Calculated properties

1. low-density amorphous InGaZnO4 (4.75 g/cm³), O atom (of a hydroxyl; neighbours Ga at 1.92 Å (which has 4 O), In at 2.15 Å (5 O); H at 0.973 Å; 0.97 Å from the defect) at interstitial H (charge +1; as a hydroxyl; nearest metals Ga at 2.6 Å, In at 2.8 Å, Ga at 2.9 Å, Zn at 3.0 Å and Zn at 3.4 Å): HSE06 on r2SCAN geometries (remark: such values missed their lab check; a learned potential made the glass) nuclear quadrupole coupling constant C_Q of ¹⁷O -6.56 MHz, quadrupolar asymmetry parameter ηQ 0.62